DFT results

Crystal  Symmetry  Case  experiment  Theory  Remark  Result
PdTa2Se5  -  neutral Pd vacancy in a sheet, 32-atom cell  -  PBEsol  -  work function 5.16 eV
Cl3Li2N3NaSc3  Cm  -  -  HSE06  -  calculated band gap 4.80 eV
zinc-blende GaAs  F-43m  -  band gap = 1.43 eV (bulk)  HSE06@PBE  -  calculated minimum vertical band gap 1.234 eV
Ge3Sn  P3m1  (11-20)-oriented surface, 8.3 Å film, hydrogen-capped  -  r2SCAN  -  calculated minimum vertical band gap 1.534 eV
MoSe4W  P-6m2  point defect V_Se[0] (next to 3 W), 24-atom cell, from the pure elements  -  rev-vdW-DF2  -  energy of formation 3.09 eV
Cs5Ca2As3  I4/mmm  -  -  AM05  -  E_f -0.68 eV per atom
SnSi4C5  R3m  neutral H interstitial, 30-atom cell  -  PBE+D3(BJ)  doubtful  total spin moment per cell 0.000 μB; maximum atom-resolved spin moment 0.000 μB
In2SeTe  Cm  two-dimensional (2D) nanosheet, 2 layers  -  LDA  -  CBM effective mass 0.13 m_0
MgZn3O4  R3m  (11-20) surface, 4.8 Å film  -  HSEsol  -  electron affinity χ 3.49 eV
GaInSb2  P3m1  (11-20)-oriented surface, 4.5 Å film  -  PBE  -  mean distance to the closest neighbouring atom 2.691 Å; extent of the slab's atomic coordinates along the surface normal 3.057 Å; min. internuclear distance 2.646 Å
Br2CsK  R-3m  (11-20)-oriented surface, 9.9 Å film  -  HSE06@PBE  -  ionization potential 6.33 eV
Bi2S3Sb2SeTe2  -  two-dimensional (2D) nanosheet  -  PBEsol  -  calculated band gap 1.03 eV
delafossite copper indium oxide  R-3m  (11-20)-oriented surface, 8.4 Å film  -  PBE  -  mean distance to the closest neighbouring atom 1.917 Å; extent of the slab's atomic coordinates along the surface normal 6.700 Å; min. internuclear distance 1.825 Å
CuIr  P4/mmm  -  -  PBEsol  -  electronic density of states near the Fermi level (within about 0.4 eV) 1.330 states/eV per atom; isotropically averaged Drude plasma energy 7.522 eV; ab-plane unscreened plasma frequency 8.116 eV; intraband plasma energy for polarisation parallel to the c axis 6.163 eV; directionally averaged resistivity–mean free path product 4.381 10⁻¹⁶ Ω m²; basal-plane ρλ 4.003 10⁻¹⁶ Ω m²
Na6S2O8FCl  Fm-3m  -  a = 10.1 Å (sulfohalite, powder X-ray diffraction)  PBEsol  -  a-axis lattice constant 10.10 Å
HfO8SiTiZr  I-4m2  -  -  MACE-MPA-0+D3(BJ) (machine-learned potential)  -  average volume per atom 11.7 Å³ per atom
WMo2S2Se4  -  neutral Mo vacancy (next to 6 Se) in a sheet, 27-atom cell  -  PBE  doubtful: the moment doesn't fit the electron count, so bands are partly filled on this k-mesh  total spin moment per cell 1.794 μB; maximum atom-resolved spin moment 0.209 μB
HfO4Sn  Cmmm  point defect V_O[0] (next to 1 Hf and 2 Sn), 24-atom cell  -  HSE06@PBE  -  calculated maximum gap around the Fermi energy 1.674 eV; calculated E_LUMO − E_HOMO 1.674 eV
GaInS3  R32  (10-10)-oriented surface, 5.6 Å film  -  PBE+D4  doubtful: it includes the strain energy of another functional's geometry  E_surf 0.34 J/m2
HgY  Pm-3m  (1 1 0)-oriented surface, 7.8 Å film  -  optB88-vdW  doubtful  electronic density of states near the Fermi level (within about 0.2 eV) 1.109 states/eV per atom
GaIn2Sb3  Imm2  (0 1 0)-oriented surface, 13.5 Å film  -  LDA  -  ionization potential 4.58 eV
zirconium titanate (ZrTiO4)  P2/c  (0 0 1)-oriented surface, 7.6 Å film  -  PBEsol  -  ionization potential 6.17 eV
YSc2InAlN5  Imm2  -  -  HSE06  -  calculated band gap 1.87 eV
NiTi2  -  (111) surface slab, about 10 Å thick, with Ta for the outermost Ti  -  PBE  -  magnetic moment 0.32 μ_B/atom
CoCu2  I4/mmm  (1 0 0)-oriented surface, 6.1 Å film  -  WC  -  electronic density of states near the Fermi level (within about 0.2 eV) 0.860 states/eV per atom; spin polarisation in the vicinity of the Fermi level -60.32 %; maximum atom-resolved spin moment 1.723 μB
AlGaInP3  Cm  (0 1 0)-oriented surface, 4.0 Å film  -  WC  doubtful: it includes the strain energy of another functional's geometry  E_surf 0.70 J/m2
GeSSnTe  R3m  point defect S_Te[0], 28-atom cell  -  RPBE  -  calculated maximum gap around the Fermi energy 0.236 eV; calculated E_LUMO − E_HOMO 0.236 eV
S2TaTe2W  Cm  -  -  r2SCAN+D3(BJ)  -  a-axis lattice constant 13.05 Å; lattice parameter b 3.433 Å; c-axis length 5.961 Å; ρ 8.608 g/cm3; mean distance to the closest neighbouring atom 2.530 Å; lattice angle β of the conventional cell 98.72 °
GaAlPSb  R3m  Mg substituting for Al, 1 in 7  -  PET-OMat-S (machine-learned potential)  -  energy of substitution 0.58 eV
rhombohedral antimony triiodide  -  -  -  r2SCAN+rVV10  doubtful  CBM effective mass 0.51 m_0
Al9Nb2Ti  C2/m  point defect V_Nb[0], 36-atom cell  -  AM05  -  electronic density of states near the Fermi level (within about 0.4 eV) 0.301 states/eV per atom
Al2GaSb3  P3m1  (11-20)-oriented surface, 10.9 Å film  -  HSE06  -  calculated minimum vertical band gap 1.399 eV